{"formula": "ZnAl2Te2Se2", "sg": "C2", "xc": "r²SCAN+rVV10", "hydrostatic bulk modulus [GPa]": 41.6}
{"formula": "BiPdO3", "sg": "P2_1/m, No. 11", "xc": "r²SCAN", "hydrostatic bulk modulus [GPa]": 130}
{"formula": "SrCa2Au", "sg": "Pnma, No. 62", "xc": "r²SCAN", "hydrostatic bulk modulus [GPa]": 18.9}
{"formula": "CuP15", "sg": "P-1, No. 2", "xc": "r²SCAN+rVV10", "hydrostatic bulk modulus [GPa]": 19.6}
{"formula": "Sc4NTe3", "sg": "Cmmm, No. 65", "xc": "r²SCAN", "hydrostatic bulk modulus [GPa]": 76.4}
{"formula": "Y3ScC2", "sg": "C2/m", "xc": "r²SCAN+rVV10", "hydrostatic bulk modulus [GPa]": 65.8}
{"formula": "LiGaMo2O8", "sg": "P-1", "xc": "r²SCAN", "hydrostatic bulk modulus [GPa]": 47.7}
{"formula": "BaCo2Al5", "sg": "Immm, No. 71", "xc": "r²SCAN", "hydrostatic bulk modulus [GPa]": 55.7}
{"formula": "Tm4Os7Ge6", "sg": "Im-3m, No. 229", "xc": "r²SCAN", "hydrostatic bulk modulus [GPa]": 187}
{"formula": "β-rubidium carbonate", "sg": "Pnma, No. 62", "xc": "r²SCAN", "hydrostatic bulk modulus [GPa]": 16.7}
{"formula": "Mg6Bi2PN", "sg": "Fm-3m, No. 225", "xc": "r²SCAN", "hydrostatic bulk modulus [GPa]": 65.4}
{"formula": "LiNb13O33", "sg": "C2/m, No. 12", "xc": "r²SCAN", "hydrostatic bulk modulus [GPa]": 163}
{"formula": "Sr2Ni3IrSb4", "sg": "P-4m2, No. 115", "xc": "r²SCAN", "hydrostatic bulk modulus [GPa]": 88.5}
{"formula": "Cu2Al2Te3S", "sg": "C2, No. 5", "xc": "r²SCAN+rVV10", "hydrostatic bulk modulus [GPa]": 65.0}
{"formula": "C16H14Cl2Cu2N2O2", "sg": "P2_1/c, No. 14", "xc": "r²SCAN+rVV10", "hydrostatic bulk modulus [GPa]": 17.7}
{"formula": "BiGaSnO5", "sg": "C2/c, No. 15", "xc": "r²SCAN", "hydrostatic bulk modulus [GPa]": 107}
{"formula": "yttrium(III) carbonate (Y2(CO3)3)", "sg": "I2_13, No. 199", "xc": "r²SCAN", "hydrostatic bulk modulus [GPa]": 69.3}
{"formula": "La2NiPt4Sn3", "sg": "P-4m2, No. 115", "xc": "r²SCAN", "hydrostatic bulk modulus [GPa]": 115}
{"formula": "AgBi2S3F", "sg": "P21/m", "xc": "r²SCAN", "hydrostatic bulk modulus [GPa]": 37.8}
{"formula": "Ta2VRu3", "sg": "Pmma, No. 51", "xc": "r²SCAN", "hydrostatic bulk modulus [GPa]": 264}
{"formula": "Ba2BiZnO6", "sg": "Fm-3m", "xc": "r²SCAN", "hydrostatic bulk modulus [GPa]": 110}
{"formula": "Sc3AuC2", "sg": "P6_3/mmc, No. 194", "xc": "r²SCAN", "hydrostatic bulk modulus [GPa]": 113}
{"formula": "Ta2VB4", "sg": "Immm", "xc": "r²SCAN", "hydrostatic bulk modulus [GPa]": 293}
{"formula": "Ba8Nb7O24", "sg": "P3m1, No. 156", "xc": "r²SCAN", "hydrostatic bulk modulus [GPa]": 124}